Simulation summary

CoHf3 [No. 223] / BEEF-vdW / theoretical band gap: 0.0 eV
BiMnSe2I [No. 12], Si-for-Bi substitution, 16.7% Si / DFT (r2SCAN) (remark: not the ground state) / net spin moment of the cell: 29 μB / largest spin moment on one atom: 4.581 μB
HgBeS2 [No. 122], Zn-for-Be substitution, 1 in 8 / DFT (PBEsol) / substitution energy: 0.6 eV
Zn2HgS3 (11-20) [No. 160], 3.9 Å film / DFT (r2SCAN) / surface energy: 0.3 J/m²
CoFe5Mn2 (100) [No. 107], 9.8 Å film / hybrid DFT (HSE06) / density of states within about 0.2 eV of the Fermi level: 0.285 states/eV per atom / spin polarisation near the Fermi level: -21.92 % / largest spin moment on one atom: 3.888 μB
Al3Ir2La [No. 191], Sr-for-La substitution, 1 in 6 / DFT (r2SCAN) / lattice constant a: 5.541 Å / lattice constant c: 4.082 Å / mean distance from the doped site to its 18 nearest neighbours: 3.376 Å / change in volume per atom: 0.180 %
TaSrBa2O6 (010) [No. 12], 12.1 Å film / DFT (PBEsol) / surface energy: 0.8 J/m²
ZrCu2S3 (001) [No. 12], 19.2 Å film / hybrid DFT (HSE06) / ionization potential: 5.3 eV